According to GGA-PBEsol, orthorhombic YInO$_{2}$ [Cccm] has a density of states within about 0.2 eV of the Fermi energy of 0.160 states/eV per atom.
According to GGA-PBEsol, trigonal Ta$_{3}$TiCN$_{3}$ [P3m1] has a density of states within about 0.2 eV of the Fermi energy of 0.407 states/eV per atom.
At the r²SCAN level, monoclinic Cu$_{2}$AgPt [P2/m] shows a density of states within about 0.2 eV of the Fermi energy of 0.312 states/eV per atom and an average band velocity magnitude at E$_{F}$ of 7.920 10⁵ m/s.
According to GGA-PBEsol, MnAgIn2Te4 [I-42m] (-1.5% biaxial strain in the (001) plane) has a density of states within about 0.2 eV of the Fermi energy of 0.357 states/eV per atom, a near-E$_{F}$ spin polarization of -78.36 %, a largest local magnetic moment (spin contribution) of 3.899 Bohr magnetons, a ΔE vs. the undeformed cell of 1.382 meV per atom and an average in-plane stress (σ$_{xx}$ + σ$_{yy}$)/2 (tensile > 0) of -0.466 GPa.
At the HSE06 level, L21 AlCu$_{2}$Ti (under biaxial strain of +2.4% in the (111) plane) shows a density of states within about 0.2 eV of the Fermi energy of 0.326 states/eV per atom and an average band velocity magnitude at E$_{F}$ of 6.802 10⁵ m/s.
At the r²SCAN level, Co3Fe2Pt [P3m1] shows a density of states within about 0.2 eV of the Fermi energy of 0.787 states/eV per atom, a near-E$_{F}$ spin polarization of -63.53 % and a largest local magnetic moment (spin contribution) of 3.069 Bohr magnetons.
At the WC level, blue gold (In$_{2}$Au) (biaxially strained by +3% in the (110) plane, cell otherwise fixed) shows a density of states within about 0.2 eV of the Fermi energy of 0.347 states/eV per atom and an average band velocity magnitude at E$_{F}$ of 11.80 10⁵ m/s.
At the SG4 level, AuCu [Pm-3m] shows a density of states within about 0.2 eV of the Fermi energy of 0.301 states/eV per atom and an average band velocity magnitude at E$_{F}$ of 10.89 10⁵ m/s.
According to HISS, tetragonal Sc$_{4}$Sb$_{2}$PSe [P4/mmm] has a density of states within about 0.2 eV of the Fermi energy of 0.207 states/eV per atom, an arithmetic mean of the Voigt and Reuss shear moduli of 55.99 GPa, an E$_{VRH}$ of 137.8 GPa, a second-order elastic constant C$_{11}$ of 192.0 GPa, a second-order elastic constant C$_{12}$ of 29.95 GPa and a second-order elastic constant C$_{13}$ of 32.77 GPa.
At the rev-vdW-DF2 level, ZrTe2 [P63mc] (+1.2% uniaxial strain along [11-20]) shows a density of states within about 0.2 eV of the Fermi energy of 0.341 states/eV per atom, a ΔE vs. the undeformed cell of 0.787 meV per atom and an axial stress under uniaxial loading (tensile positive) of 0.690 GPa.
At the SOGGA11 level, tetragonal Al$_{5}$AgCu$_{4}$ [P4/mmm] shows a density of states within about 0.2 eV of the Fermi energy of 0.341 states/eV per atom.
According to MS-PBEl, trigonal Ti$_{2}$NbSSe$_{5}$ [P3m1] (under biaxial strain of +3% in the (0001) plane) has a density of states within about 0.2 eV of the Fermi energy of 0.441 states/eV per atom.
At the r²SCAN level, rhombohedral Ni$_{2}$PtGe$_{4}$ [R-3m] (under biaxial strain of +1.2% in the (0001) plane) shows a density of states within about 0.2 eV of the Fermi energy of 0.324 states/eV per atom, a ΔE vs. the undeformed cell of 3.768 meV per atom and an average in-plane stress (σ$_{xx}$ + σ$_{yy}$)/2 (tensile > 0) of 3.212 GPa.
At the HISS level, rhombohedral PtSnNbTe$_{6}$ [R3] (remark: doubtful) shows a density of states within about 0.2 eV of the Fermi energy of 0.350 states/eV per atom.
According to LDA, rhombohedral SnU [R-3m] has a density of states within about 0.2 eV of the Fermi energy of 2.441 states/eV per atom, an average band velocity magnitude at E$_{F}$ of 2.323 10⁵ m/s, a near-E$_{F}$ spin polarization of 38.81 % and a largest local magnetic moment (spin contribution) of 1.575 Bohr magnetons.
According to LDA, tetragonal Cu$_{2}$WTi$_{3}$ [P4/mmm] has a density of states within about 0.2 eV of the Fermi energy of 1.193 states/eV per atom.
At the r2SCAN+rVV10 level, CrCu5 [Cmmm] (on the lattice of CrNi5) shows a density of states within about 0.2 eV of the Fermi energy of 0.402 states/eV per atom, a near-E$_{F}$ spin polarization of 3.47 % and a largest local magnetic moment (spin contribution) of 3.353 Bohr magnetons.
At the GGA-PBEsol level, YLu2Hg3 [P4/mmm] shows a density of states within about 0.2 eV of the Fermi energy of 0.875 states/eV per atom.
At the LDA level, rhombohedral CdSiN$_{2}$ [R-3m] shows a density of states within about 0.2 eV of the Fermi energy of 0.205 states/eV per atom and an average band velocity magnitude at E$_{F}$ of 2.391 10⁵ m/s.
At the LDA level, TaWIrPt5 [Amm2] (on the lattice of TaWIrCo5) shows a density of states within about 0.2 eV of the Fermi energy of 0.609 states/eV per atom.
At the AM05 level, Cd4HgO5 [C2/m] (+3.6% biaxial strain in the (001) plane) (remark: doubtful: the average over energy may be far from the value at the Fermi level itself, and can even change the other way) shows a density of states within about 0.2 eV of the Fermi energy of 0.202 states/eV per atom.
At the MGGAC level, RhSn2 [I4/mcm] (+1% biaxial strain in the (110) plane) shows a density of states within about 0.2 eV of the Fermi energy of 0.388 states/eV per atom.
At the GGA-PBEsol level, monoclinic FeRuBi$_{2}$O$_{6}$ [Cm] shows a density of states within about 0.2 eV of the Fermi energy of 0.656 states/eV per atom, a near-E$_{F}$ spin polarization of -46.27 % and a largest local magnetic moment (spin contribution) of 3.353 Bohr magnetons.
At the r²SCAN level, Hg2SSeSn2Te2 [R3m, rhombohedral] shows a density of states within about 0.2 eV of the Fermi energy of 0.217 states/eV per atom.
According to GGA-PBEsol, ScWO4 [Cmmm] has a density of states within about 0.2 eV of the Fermi energy of 0.342 states/eV per atom, an arithmetic mean of the Voigt and Reuss shear moduli of 88.27 GPa, an E$_{VRH}$ of 232.8 GPa, a ν (Hill average) of 0.319, a speed of sound (longitudinal, polycrystalline) of 6.858 km/s and a transverse acoustic velocity v$_{T}$ in polycrystalline form of 3.539 km/s.
According to r2SCAN+D3(BJ), VSn2Se6 [C2/m] (+1% uniaxial strain along [010]) has a density of states within about 0.2 eV of the Fermi energy of 0.316 states/eV per atom, a near-E$_{F}$ spin polarization of 72.33 %, a largest local magnetic moment (spin contribution) of 1.448 Bohr magnetons, a ΔE vs. the undeformed cell of 0.560 meV per atom and an axial stress under uniaxial loading (tensile positive) of 0.835 GPa.
At the r²SCAN level, tetragonal CuNi$_{4}$La$_{2}$Si$_{3}$ [P-4m2] (under biaxial strain of -0.5% in the (110) plane) shows a density of states within about 0.2 eV of the Fermi energy of 0.642 states/eV per atom, a ΔE vs. the undeformed cell of 0.172 meV per atom and an average in-plane stress (σ$_{xx}$ + σ$_{yy}$)/2 (tensile > 0) of -0.475 GPa.
According to r²SCAN, tetragonal Al$_{4}$V$_{5}$ [I4/mmm] (under biaxial strain of +0.5% in the (110) plane) has a density of states within about 0.2 eV of the Fermi energy of 0.527 states/eV per atom, a ΔE vs. the undeformed cell of 0.502 meV per atom and an average in-plane stress (σ$_{xx}$ + σ$_{yy}$)/2 (tensile > 0) of 1.311 GPa.
According to SCAN, tetragonal CuRuMg$_{2}$ [P4/mmm] has a density of states within about 0.2 eV of the Fermi energy of 0.434 states/eV per atom and an average band velocity magnitude at E$_{F}$ of 4.820 10⁵ m/s.
According to WC, CsCl-type CoSi has a density of states within about 0.2 eV of the Fermi energy of 0.897 states/eV per atom, an average band velocity magnitude at E$_{F}$ of 2.472 10⁵ m/s, a near-E$_{F}$ spin polarization of -56.71 % and a largest local magnetic moment (spin contribution) of 0.497 Bohr magnetons.
According to r²SCAN, monoclinic Sc$_{5}$SiSeS$_{3}$ [Cm] (under biaxial strain of -1.2% in the (010) plane) has a density of states within about 0.2 eV of the Fermi energy of 0.419 states/eV per atom, a ΔE vs. the undeformed cell of 4.002 meV per atom and an average in-plane stress (σ$_{xx}$ + σ$_{yy}$)/2 (tensile > 0) of -2.998 GPa.
According to HSE06, orthorhombic FeUSe$_{3}$ [Cmcm] has a density of states within about 0.2 eV of the Fermi energy of 0.212 states/eV per atom, a near-E$_{F}$ spin polarization of 100 % and a largest local magnetic moment (spin contribution) of 2.180 Bohr magnetons.